| Crystal | Symmetry | Case | Method | Remark | Result |
|---|---|---|---|---|---|
| Nb4GaC3 | P63/mmc | Hf substituting for Nb (3-fold site), 12.5% Hf | HSE | - | average DOS within approximately ±0.4 eV of the Fermi level 0.207 states/eV per atom |
| (001) V₁₀Mn surface | C2/m, No. 12 | 14.6 Å film | HSE | - | work function Φ 3.93 eV |
| ordered LaNi₂In₀.₅Ga₁.₅ | P4̄m2, No. 115 | neutral nickel antisite on the gallium site (4-fold site), 30-atom cell | r²SCAN | - | average DOS within approximately ±0.4 eV of the Fermi level 0.746 states/eV per atom |
| Sr₂MgRhO₆ | I4/m, No. 87 | neutral strontium monovacancy, 30-atom cell | vdW-DF-C09 | not the ground state; doubtful: the smearing may have much effect on the result | net spin magnetisation per cell 0.034 Bohr magnetons; highest spin moment of any atom 0.006 Bohr magnetons |
| WRh₂Co | Amm2, No. 38 | cobalt-site copper, 1 in 8 | WC | - | average DOS within approximately ±0.4 eV of the Fermi level 0.732 states/eV per atom; spin polarization near EF -3.78 %; net spin magnetisation per cell 3.374 Bohr magnetons; highest spin moment of any atom 0.595 Bohr magnetons |
| Ba₃ZrFe₂O₉ | P3̄m1, No. 164 | barium-site potassium (site 2 of 2), 1 in 9 | MS1 | - | net spin magnetisation per cell 23 Bohr magnetons |
| Si7C3 | Cm | Sb substituting for Si (site 4 of 7), 1 in 21 | SG4 | - | substitution energy 1.66 eV |
| Zr₃Ni₄Si₄ | Immm, No. 71 | neutral zirconium monovacancy (12-fold site), 33-atom cell, from the pure elements | PET-OMat-S (machine-learned potential) | - | ΔEf 3.83 eV |
| Be₁₇Zr₂ | R3̄m, No. 166 | neutral beryllium monovacancy (10-fold site), 38-atom cell | GGA-PBEsol | - | average DOS within approximately ±0.4 eV of the Fermi level 0.188 states/eV per atom |
| W2As3 | C2/m | Zn substituting for W (8-fold site), 1 in 12 | r²SCAN | - | substitution energy 1.46 eV |
| BaAgSbSe₃ | P2₁/m, No. 11 | - | optB88-vdW | doubtful | hole conductivity effective mass (directional harmonic mean) 0.909 m_e |
| SC16 GaAs | - | arsenic-site bromine, 1 in 16 | r²SCAN | - | a-axis lattice constant 7.005 Å; average bond length at the dopant site (4 nearest neighbors) 2.901 Å; relative variation of the volume per atom 1.905 % |
| α-Ti₃AlC₂ | - | aluminum-site nickel, 1 in 8 | PET-OMat-S (machine-learned potential) | - | substitution energy 1.15 eV |
| CaMnF₅ | C2/c, No. 15 | manganese-site magnesium, 1 in 4 | HISS | not the ground state | calculated energy separation between the highest filled and lowest empty states 0.973 eV; net spin magnetisation per cell 11 Bohr magnetons; highest spin moment of any atom 3.341 Bohr magnetons |
| TaMoSe2Te2 | P3m1 | neutral Mo vacancy (next to 3 Se and 3 Te), 36-atom cell | GGA-PBEsol | doubtful | net spin magnetisation per cell 0.000 Bohr magnetons; highest spin moment of any atom 0.000 Bohr magnetons |
| CaInVF₆ | P312, No. 149 | neutral fluorine self-interstitial, 27-atom cell | HSE | doubtful | calculated largest gap near EF 2.360 eV |